Simulation summary

pristine W(110), surface W atom (bonded to 10 W, and to 2 C of the adsorbate; 0.2 Å above the adsorbate-free surface's top heavy atom; one of 2 alike) beside intact adsorbed tricarbonyl(2,3-dimethylbutadiene)ruthenium, adsorption density 0.88 nm⁻² by r2SCAN ΔSCF on r2SCAN+rVV10 geometries (remark: its lab check passed, but had no case like this; at best metastable, as a reacted form is lower) → W 4f7/2 XPS peak position on a Fermi-referenced binding-energy scale calibrated with one measured line 31.51 eV, W 4f7/2 binding energy shift relative to the substrate peak 0.12 eV, W 4f7/2 BE shift from the substrate line (initial-state part only) 0.27 eV, final-state contribution to the W 4f7/2 core-level shift relative to the substrate peak -0.15 eV